Within r2SCAN+rVV10, ZrNbWN3 (P-3m1) is found to have an electronic DOS in a window of about ±0.4 eV centered on the Fermi energy of 0.366 states/eV per atom.
MgNbPt2 (Cmmm) was studied in r2SCAN+SOC, where its electronic DOS in a window of about ±0.4 eV centered on the Fermi energy equals 0.399 states/eV per atom.